Computed values

B1 lutetium monosulfide by optB88-vdW → density of electronic states g(E) within roughly 0.4 eV on either side of the Fermi level 0.387 states/eV per atom
hexagonal Al3Pd2Y in P6/mmm, Cd_Al, 1 in every 18 substituted by hybrid DFT (HSE06) → density of electronic states g(E) within roughly 0.4 eV on either side of the Fermi level 0.355 states/eV per atom
tetragonal Ni2CaSiAs in I4mm by DFT (r2SCAN) → density of electronic states g(E) within roughly 0.4 eV on either side of the Fermi level 0.594 states/eV per atom
hexagonal Ga3IrTa2 in P63/mmc, Ti_Ta, 1 in every 12 substituted by DFT-PBEsol → density of electronic states g(E) within roughly 0.4 eV on either side of the Fermi level 0.517 states/eV per atom
tetragonal Al9Hf2Sc in P4/mmm, Hf_Al⁰ (site 3 of 4), 24-atom supercell by r²SCAN+SOC → density of electronic states g(E) within roughly 0.4 eV on either side of the Fermi level 0.356 states/eV per atom
tetragonal PtRh2Nb in P4/mmm, Va_Pt⁰, 32-atom supercell by DFT (LDA) → density of electronic states g(E) within roughly 0.4 eV on either side of the Fermi level 0.615 states/eV per atom
orthorhombic PtSc3C in Imma, Sc_Pt⁰, 30-atom supercell by hybrid DFT (HSE06) → density of electronic states g(E) within roughly 0.4 eV on either side of the Fermi level 0.485 states/eV per atom
orthorhombic Ga2Pt2Mg in Pmmn by DFT-PBEsol → density of electronic states g(E) within roughly 0.4 eV on either side of the Fermi level 0.335 states/eV per atom
Ca3Pd9B2Ge in P-3, Sc substituting for Ca (12-fold site), 1 in 9 by DFT (r2SCAN) → density of electronic states g(E) within roughly 0.4 eV on either side of the Fermi level 0.323 states/eV per atom
monoclinic ordered ScZr0.5Ti1.5MnP2 in Cm by r²SCAN+rVV10 (remark: doubtful) → density of electronic states g(E) within roughly 0.4 eV on either side of the Fermi level 0.588 states/eV per atom, spin polarisation in the vicinity of the Fermi level 9.14 %, highest spin moment of any atom 3.915 μ_B
tetragonal Ni4PdPtFe6 in P4mm, Cu_Ni (site 3 of 4), Cu doping level: 25% by hybrid DFT (HSE06) → density of electronic states g(E) within roughly 0.4 eV on either side of the Fermi level 0.430 states/eV per atom, spin polarisation in the vicinity of the Fermi level -51.51 %, total spin moment per cell 21.5 μ_B, highest spin moment of any atom 3.318 μ_B
tetragonal GaFe7 in I4/mmm by MS0 → density of electronic states g(E) within roughly 0.4 eV on either side of the Fermi level 0.659 states/eV per atom, spin polarisation in the vicinity of the Fermi level -15.97 %, highest spin moment of any atom 2.563 μ_B
monoclinic Ga3In3N5As in Cm by WC → density of electronic states g(E) within roughly 0.4 eV on either side of the Fermi level 0.080 states/eV per atom
HfZr3NbN5 in Cm, O substituting for N (site 5 of 5), 1 in 15 by DFT (r2SCAN) → density of electronic states g(E) within roughly 0.4 eV on either side of the Fermi level 0.315 states/eV per atom
cubic W4NbZr in F-43m, Va_Zr⁰, 24-atom supercell by DFT-PBEsol → density of electronic states g(E) within roughly 0.4 eV on either side of the Fermi level 0.581 states/eV per atom
rhombohedral ordered In0.8Al0.2As0.6Sb0.4 in R3m, Te_Sb (next to 4 In), 1 in every 8 substituted by DFT (r2SCAN) (remark: doubtful) → density of electronic states g(E) within roughly 0.4 eV on either side of the Fermi level 0.124 states/eV per atom
tetragonal Cu2Pt2Y in I4/mmm, Pt_Cu⁰, 25-atom supercell by DFT (r2SCAN) → density of electronic states g(E) within roughly 0.4 eV on either side of the Fermi level 0.311 states/eV per atom
Ti3VSi2Ge2 in Pmmm by r²SCAN+SOC → density of electronic states g(E) within roughly 0.4 eV on either side of the Fermi level 0.579 states/eV per atom
tetragonal Ga2ZnSc3 in P4/mmm, Va_Ga⁰, 24-atom supercell by rVV10 → density of electronic states g(E) within roughly 0.4 eV on either side of the Fermi level 0.726 states/eV per atom
Chevrel phase Mo6CaS8, B_S (next to 1 Ca and 3 Mo), 1 in every 16 substituted by r²SCAN+SOC → density of electronic states g(E) within roughly 0.4 eV on either side of the Fermi level 0.400 states/eV per atom
trigonal Al3CuMg3Ge2 in P31m, Sb_Ge, 1 in every 6 substituted by optB86b-vdW → density of electronic states g(E) within roughly 0.4 eV on either side of the Fermi level 0.281 states/eV per atom
hexagonal Rh3Ir3Pu2B4 in P6/mmm by DFT-PBEsol → density of electronic states g(E) within roughly 0.4 eV on either side of the Fermi level 1.061 states/eV per atom, spin polarisation in the vicinity of the Fermi level 74.47 %, highest spin moment of any atom 4.827 μ_B
hexagonal Al3Ga2RuSc3 in P-62m by DFT-PBEsol → density of electronic states g(E) within roughly 0.4 eV on either side of the Fermi level 0.571 states/eV per atom, Voigt–Reuss–Hill shear modulus 68.24 GPa, aggregate Young's modulus Y (VRH) 168.5 GPa, elastic tensor component C11 181.1 GPa, elastic tensor component C12 58.65 GPa, elastic tensor component C13 73.22 GPa
trigonal Nb3TiZr2N6 in P3m1, Va_N⁰ (site 5 of 6), 48-atom supercell by DFT (r2SCAN) → density of electronic states g(E) within roughly 0.4 eV on either side of the Fermi level 0.354 states/eV per atom